At the DFT (LDA) level, Pt10SiGe (P-1) (remark: doubtful: it includes the strain energy of another functional's geometry) shows a ΔHf of -0.20 eV per atom.

At the DFT-PBEsol level, ordered In0.2Al0.8Sb (Imm2) shows a ΔHf of -0.11 eV per atom.

At the DFT-HSE06 level, GaBNSb (P3m1) (remark: doubtful: it includes the strain energy of another functional's geometry) shows a ΔHf of 0.10 eV per atom.

At the DFT-HSE06 level, Sc2ZrAgCu2Al3 (Amm2) shows a ΔHf of -0.41 eV per atom.

According to r²SCAN+D3(BJ), ordered Mg0.25Cd0.25Zn0.5Te (Amm2) has a ΔHf of -0.64 eV per atom.

According to TM, WSi2C3 (P3m1) has a ΔHf of 0.09 eV per atom.

According to DFT-PBEsol, RbLiSe (P4/nmm) has a ΔHf of -1.20 eV per atom.

At the DFT-r2SCAN level, Sc6InN7 (I4/mmm) shows a ΔHf of -1.86 eV per atom.